DFT results

Calculations on K3CeTm3S8 (R-3m) with r2SCAN+rVV10 (remark: 4f levels left out) yield a calculated VBM–CBM gap of 1.45 eV.

Calculations on triclinic AgCu5F12 (P-1, No. 2) with HSE06 yield a calculated VBM–CBM gap of 2.74 eV.

Calculations on monoclinic KNaTlF5 (C2/c, No. 15) with HSE06 yield a calculated VBM–CBM gap of 5.16 eV.

With r2SCAN, we obtain for orthorhombic SrYb2O4 (Pnma, No. 62) a calculated VBM–CBM gap of 0.48 eV.

Calculations on hexagonal diamond Sn with HSE06 yield a calculated VBM–CBM gap of 0.00 eV. When Sn (α) is measured, the band gap is 0.0 eV (0 K, direct).

With r2SCAN+U, we obtain for HoCoO3 (Pnma) (remark: 4f levels left out) a calculated VBM–CBM gap of 1.94 eV.

With HSE06, we obtain for monoclinic AgGaO(SeO4) (C2/c, No. 15) a calculated VBM–CBM gap of 2.51 eV.

Calculations on monoclinic RaSn2O2(OH)2 (P21/m, No. 11) with HSE06 yield a calculated VBM–CBM gap of 2.74 eV.

With r2SCAN, we obtain for tetragonal Pd5Cu2Sn (I4/mmm, No. 139) a calculated VBM–CBM gap of 0.00 eV.

With r2SCAN, we obtain for MgPd5Pt6 (Immm) a calculated VBM–CBM gap of 0.00 eV.

Calculations on monoclinic K2Be(SeO4)2·2H2O (P21/c, No. 14) with r2SCAN yield a calculated VBM–CBM gap of 4.71 eV.

Calculations on rhombohedral LiTl(CO3)2 (R-3, No. 148) with HSE06 yield a calculated VBM–CBM gap of 3.44 eV.

With HSE06, we obtain for orthorhombic Ag3PtCl8 (C222, No. 21) a calculated VBM–CBM gap of 0.00 eV.

With HSE06, we obtain for tetragonal Sr2Mn3As2O2 (I4/mmm, No. 139) a calculated VBM–CBM gap of 0.00 eV.

Calculations on CdI2-type CoO2 with GW (G0W0 from HSE06) yield a calculated VBM–CBM gap of 2.00 eV.

With HSE06, we obtain for triclinic RuAs3 (P-1, No. 2) a calculated VBM–CBM gap of 1.44 eV.

Calculations on γ-In2Se3 with HSE06 yield a calculated VBM–CBM gap of 1.95 eV. Measurements on it find a band gap of 1.81 eV (γ).

With HSE06, we obtain for huntite-type ErAl3(BO3)4 (remark: 4f levels left out) a calculated VBM–CBM gap of 7.58 eV.

Calculations on monoclinic Pb2CdUO6 (P21/c, No. 14) with HSE06 yield a calculated VBM–CBM gap of 3.25 eV.

With r2SCAN, we obtain for hexagonal CePtIn (P-62m, No. 189) a calculated VBM–CBM gap of 0.00 eV. In the lab, it shows a band gap of 0 eV (a metal, no gap).

Calculations on BaThAs2 (R-3m) with HSE06 yield a calculated VBM–CBM gap of 0.65 eV.

With r2SCAN, we obtain for orthorhombic La6MgCo3 (Cmc21, No. 36) a calculated VBM–CBM gap of 0.00 eV.

With r2SCAN+rVV10, we obtain for monoclinic C10H8Ag3ClN2O4S2 (C2/c, No. 15) a calculated VBM–CBM gap of 2.29 eV.

Calculations on monoclinic KGd(CO3)2 (C2/c, No. 15) with HSE06 yield a calculated VBM–CBM gap of 6.15 eV.

With r2SCAN, we obtain for hexagonal Mg2AuAl (P63/mmc, No. 194) a calculated VBM–CBM gap of 0.00 eV.

Calculations on tetragonal VCr2Pd9 (P4/mmm, No. 123) with r2SCAN yield a calculated VBM–CBM gap of 0.00 eV.

With r2SCAN+rVV10, we obtain for tetragonal CsK2OCl (P4/mmm, No. 123) a calculated VBM–CBM gap of 0.83 eV.

Calculations on rhombohedral CaHfO3 (R-3, No. 148) with GW (G0W0 from r2SCAN) yield a calculated VBM–CBM gap of 7.35 eV.

With HSE06, we obtain for triclinic Ca2CuIrO6 (P-1, No. 2) a calculated VBM–CBM gap of 1.65 eV.

Calculations on orthorhombic BaAgScSe3 (Cmcm, No. 63) with HSE06 yield a calculated VBM–CBM gap of 1.70 eV.

With HSE06, we obtain for monoclinic CsCd2ScBr8 (C2/m, No. 12) a calculated VBM–CBM gap of 3.49 eV.

Calculations on orthorhombic YTeI (Pmmn, No. 59) with HSE06 yield a calculated VBM–CBM gap of 2.04 eV.